Calculated properties

A surface Ge atom (bonded to H and 2 Si, and to F of the adsorbate; level with the adsorbate-free surface's top heavy atom) beside reacted XeF2 (split into Xe (with no bond to the surface), F (on Si) and F (on Ge)) on Si0.5Ge0.5(100)-(2×1), with one H on each dimer atom (coverage 0.82 per nm²) was studied in r²SCAN+rVV10 (remark: one random arrangement of the alloy; other products may be lower), where its d_Ge-H equals 1.53 Å, its length of the shortest germanium–silicon bond equals 2.39 Å, its Ge-Si bond length (max) equals 2.40 Å and its bond length between surface Ge and adsorbate F equals 1.79 Å.